CoGaHNd (P4/nmm, No. 129)
functional: r2SCAN
shear modulus: 44 GPa
modulus of elasticity in tension: 110 GPa

NNb2Ti (P4/nmm, No. 129), neutral vacancy on the N sublattice (V_N)
functional: r2SCAN
total magnetic moment change ΔM upon vacancy formation: 0.00 μ_B